Simulation summary

clean (001)-oriented slab of monoclinic HfO2, etch step PF3(g) → F (on 2 Hf) + PF2 (on 1 Hf and 1 O), with the surface's Hf-O parted (PF3 breaking its P-F bond), in-plane supercell area: 1.06 nm2 / rev-vdW-DF2//r²SCAN+rVV10 (remark: not checked against measurements; the surface is metastable, as it has a lower form) / adsorption energy of the reactant in the initial state, negative when bound: -0.65 eV / reaction energy from the separated reactants to the product: -2.78 eV